When tetrakis(ethylmethylamido)hafnium adsorbed on a full inhibitor layer of butylphosphonic acid (bound by BuPO3H2 + OH* → PC4H10O3* + H2O; 3.3 per nm²) on a-HfO2 (6.7 OH/nm²) (surface cell area 1.19 nm²) is calculated with ωB97M-V//r²SCAN+rVV10 (remark: not checked against measurements; one patch of a glass that a learned potential made), the E_ads of the molecule (negative = bound) is -0.90 eV.
We ran r2SCAN on an O atom (bonded to 2 In, 1 Ga and 1 Zn; 3.19 Å from the defect) at interstitial H (charge +1; as a hydroxyl; nearest metals Zn at 2.3 Å, Ga at 2.4 Å, Zn at 2.4 Å, In at 2.6 Å and Zn at 2.7 Å) in InGaZnO4 quenched into the amorphous state at 3 K ps⁻¹ (remark: not checked against measurements; a learned potential made the glass; without the cell's charged background, about 0.2 eV higher per unit of positive charge; with the core hole its sign may differ) and found that its initial-state O 1s core-level shift (CLS) from the mean O binding energy in the defect-free film is -0.13 eV and its O 1s binding energy shift in the initial-state approximation, relative to the same atom without the defect is 0.39 eV.